First-principles data

compound; space group; theory; remark; ΔHf [eV atom⁻¹]
molybdenum indium gallium oxide Mo2InGaO8; Imm2, no. 44; BEEF-vdW; doubtful: it includes the strain energy of another functional's geometry; -1.76